Calculated properties

[transition-state theory on HSE06-D3(BJ)//r2SCAN+rVV10] a-Al2O3 (7.2 OH/nm²), reaction [C6H6N]* + Mo(C6H6)2 → [C6H6N]Mo(C6H6)* + C6H6 at a full inhibitor layer of aniline (bound by aniline + OH* → C6H6N* + H2O; 4.5 per nm²), less one molecule per cell,, 1.11 nm² cell, gas at 10 Pa (remark: not checked against measurements; a structure isn't fully relaxed; from a constrained structure, not a true saddle; one patch of a glass that a learned potential made; the slab has a lower form; the true top may be higher; with estimated vibrations): decadic logarithm of the reaction probability per incident molecule at 250 °C = -22.6
[transition-state theory on r2SCAN+rVV10] a-TiO2 (4.1 OH/nm²), reaction [C2H5O]* + Hf(NMe2)4 → NMe2* + [C2H5O]Hf(NMe2)3 (Hf(NMe2)4 = tetrakis(dimethylamido)hafnium) at a full inhibitor layer of ethanol (bound by EtOH + OH* → C2H5O* + H2O; 4.1 per nm²), less one molecule per cell,, 1.46 nm² cell, gas at 10 Pa (remark: not checked against measurements; a higher saddle may lie on the way; no saddle was found; one patch of a glass that a learned potential made; the products lie above the transition state; with estimated vibrations): decadic logarithm of the reaction probability per incident molecule at 250 °C = -1.1
[transition-state theory with Eckart tunneling on ωB97M-V//ωB97X-D3(BJ) (ωB97X-V for some structures)] gas-phase protolysis Ni(acac)2 + HCl → Ni(acac)Cl + Hacac, Hacac: acetylacetone (enol), acac: acetylacetonate (remark: this method missed its lab check on rates; a ground state's spin is unsure; overstated, as the saddle lies below the reactants): log₁₀ reaction probability per collision (100 °C, high-pressure limit) = -2.2, log₁₀ reaction probability per collision (200 °C, high-pressure limit) = -2.5, log₁₀ reaction probability per collision (300 °C, high-pressure limit) = -2.7, log₁₀ reaction probability per collision (400 °C, high-pressure limit) = -2.9
[transition-state theory with Eckart tunneling on ωB97M-V//ωB97X-D3(BJ)] bimolecular gas-phase exchange Si(CH3)4 + Zn(C2H5)2 → Si(CH2CH3)(CH3)3 + Zn(C2H5)(CH3) (remark: not checked against measurements): log₁₀ reaction probability per collision (100 °C, high-pressure limit) = -35.5, log₁₀ reaction probability per collision (200 °C, high-pressure limit) = -29.3, log₁₀ reaction probability per collision (300 °C, high-pressure limit) = -25.3, log₁₀ reaction probability per collision (400 °C, high-pressure limit) = -22.4
[transition-state theory with Eckart tunneling on ωB97M-V//ωB97X-D3(BJ)] the gas-phase oxidative addition Ir(Me-amd)(CO)2 + H2 → IrH2(Me-amd)(CO)2, Me-amd: N,N'-dimethylacetamidinate (remark: this method missed its lab check on rates; may be far slower at low pressure): log₁₀ reaction probability per collision (100 °C, high-pressure limit) = -14.1, log₁₀ reaction probability per collision (200 °C, high-pressure limit) = -11.8, log₁₀ reaction probability per collision (300 °C, high-pressure limit) = -10.4, log₁₀ reaction probability per collision (400 °C, high-pressure limit) = -9.3
[transition-state theory on r2SCAN+rVV10] clean W(110) surface, reaction triazole → C2H2N3* + H* (by C-H scission; triazole = 1,2,4-triazole), 1.13 nm² cell, gas at 10 Pa (remark: this method missed its lab check on sticking probabilities; a higher saddle may lie on the way; an upper limit; no saddle was found): decadic logarithm of the reaction probability per incident molecule at 250 °C = 0.0
[transition-state theory on rev-vdW-DF2//r2SCAN+rVV10] bare Mo(110), reaction Mo(C6H6)2 → C12H11Mo* + H* (by C-H scission), 1.12 nm² cell, gas at 10 Pa (remark: this method missed its lab check on sticking probabilities; a structure isn't fully relaxed; crowded by its periodic images): decadic logarithm of the reaction probability per incident molecule at 250 °C = 0.0
[transition-state theory with Eckart tunneling on ωB97M-V//ωB97X-D3(BJ)] the gas-phase reaction HF + Si(NH2)3 → H + SiF(NH2)3, second reactant: a molecular model of a K centre, which is a threefold Si with an unpaired electron; surface modeled: silicon nitride (remark: not checked against measurements): log₁₀ reaction probability per collision (100 °C, high-pressure limit) = -9.1, log₁₀ reaction probability per collision (200 °C, high-pressure limit) = -8.1, log₁₀ reaction probability per collision (300 °C, high-pressure limit) = -7.5, log₁₀ reaction probability per collision (400 °C, high-pressure limit) = -6.9
[transition-state theory on r2SCAN+rVV10] TiN(100) (clean surface), reaction Mo(PhEt)2 → C16H19Mo* + H* (by C-H scission, on the surface's metal atoms; Mo(PhEt)2 = bis(ethylbenzene)molybdenum) at a full inhibitor layer of pyridine (bound by pyridine → C5H4N* + ½ H2; 4.5 per nm²), less one molecule per cell,, 1.78 nm² cell, gas at 10 Pa (remark: not checked against measurements; a structure isn't fully relaxed; an unconfirmed saddle; with estimated vibrations): decadic logarithm of the reaction probability per incident molecule at 250 °C = -19.2
[transition-state theory with Eckart tunneling on ωB97M-V//ωB97X-D3(BJ)] the gas-phase ligand exchange SiHCl3 + Al(N(CH3)2)3 → SiHCl2N(CH3)2 + Al(N(CH3)2)2Cl (remark: not checked against measurements; overstated, as the saddle lies below the reactants): log₁₀ reaction probability per collision (100 °C, high-pressure limit) = -3.9, log₁₀ reaction probability per collision (200 °C, high-pressure limit) = -4.4, log₁₀ reaction probability per collision (300 °C, high-pressure limit) = -4.7, log₁₀ reaction probability per collision (400 °C, high-pressure limit) = -4.9
[transition-state theory on rev-vdW-DF2//r2SCAN+rVV10] bare Ru(0001), reaction HfCp(NMe2)3 → C11H22HfN3* + H* (by C-H scission; HfCp(NMe2)3 = (cyclopentadienyl)tris(dimethylamido)hafnium) at a full inhibitor layer of CF3COOH (bound by CF3COOH → C2O2F3* + ½ H2; 6.3 per nm²), less one molecule per cell,, 1.57 nm² cell, gas at 10 Pa (remark: not checked against measurements; with estimated vibrations): decadic logarithm of the reaction probability per incident molecule at 250 °C = -20.5
[transition-state theory with Eckart tunneling on ωB97M-V//ωB97X-D3(BJ)] reaction of GeCl4 with SiHCl3 to form GeCl3SiCl3 and HCl in the gas phase (remark: not checked against measurements): log₁₀ reaction probability per collision (100 °C, high-pressure limit) = -42.4, log₁₀ reaction probability per collision (200 °C, high-pressure limit) = -34.6, log₁₀ reaction probability per collision (300 °C, high-pressure limit) = -29.4, log₁₀ reaction probability per collision (400 °C, high-pressure limit) = -25.7
[transition-state theory on HSE06-D3(BJ)//r2SCAN+rVV10] amorphous Si3N4 with 4.3 NH2 and 4.3 NH per nm², reaction [C5H7O2]* + Mo(C6H6)2 → [C5H7O2]Mo(C6H6)* + C6H6 at a full inhibitor layer of acetylacetone (enol) (bound by Hacac + NH2* → C5H7O2* + NH3; 3.4 per nm²), 1.16 nm² cell, gas at 10 Pa (remark: not checked against measurements; a structure isn't fully relaxed; from a constrained structure, not a true saddle; its edge-sharing tetrahedra may be unusually reactive; one patch of a glass that a learned potential made; the slab has a lower form; the top may be a constrained point on the way into the layer; with estimated vibrations): decadic logarithm of the reaction probability per incident molecule at 250 °C = -18.1
[transition-state theory with Eckart tunneling on ωB97M-V//ωB97X-D3(BJ)] bimolecular gas-phase exchange BCl3 + SiH4 → BHCl2 + SiH3Cl (remark: not checked against measurements): log₁₀ reaction probability per collision (100 °C, high-pressure limit) = -17.6, log₁₀ reaction probability per collision (200 °C, high-pressure limit) = -14.7, log₁₀ reaction probability per collision (300 °C, high-pressure limit) = -12.7, log₁₀ reaction probability per collision (400 °C, high-pressure limit) = -11.4
[transition-state theory with Eckart tunneling on ωB97M-V//ωB97X-D3(BJ)] gas-phase reaction of Rh(CH2CHCH2)(CO)2 with SiH2Cl2 giving the oxidative-addition product RhH(CH2CHCH2)(SiHCl2)(CO)2 (remark: this method missed its lab check on rates; part of the path wasn't followed, so the barrier may be higher; a lower saddle may exist; overstated, as the saddle lies below the reactants; may be far slower at low pressure): log₁₀ reaction probability per collision (100 °C, high-pressure limit) = -6.5, log₁₀ reaction probability per collision (200 °C, high-pressure limit) = -6.5, log₁₀ reaction probability per collision (300 °C, high-pressure limit) = -6.4, log₁₀ reaction probability per collision (400 °C, high-pressure limit) = -6.4
[transition-state theory with Eckart tunneling on ωB97M-V//ωB97X-D3(BJ)] gas-phase reaction of Pt(CH3)2 with NH3 giving the oxidative-addition product PtH(CH3)2(NH2) (remark: this method missed its lab check on rates; may be far slower at low pressure): log₁₀ reaction probability per collision (100 °C, high-pressure limit) = -14.0, log₁₀ reaction probability per collision (200 °C, high-pressure limit) = -12.0, log₁₀ reaction probability per collision (300 °C, high-pressure limit) = -10.6, log₁₀ reaction probability per collision (400 °C, high-pressure limit) = -9.6